{"formula": "decomposition of surface-bound HCOOH to surface-bound COOH and H on Mo(110) with 2.7 coadsorbed CH2CHCH2 per nm²", "case": "periodic surface cell of 1.12 square nanometres", "xc": "optB88-vdW//rev-vdW-DF2", "remark": "the same calculation in rev-vdW-DF2 missed its lab check on clean surfaces' barriers; any barrier to entering the layer is left out", "apparent activation barrier, referenced to the gas-phase reactant [eV]": -1.13}
{"formula": "surface reaction H2O(ad) → OH(ad) + H(ad) on ethylbenzene-modified Ru(0001) (1.3 molecules nm⁻²)", "case": "1.59 nm² cell, PhEt: ethylbenzene", "xc": "RPBE//rev-vdW-DF2", "remark": "any barrier to entering the layer is left out", "apparent activation barrier, referenced to the gas-phase reactant [eV]": 0.63}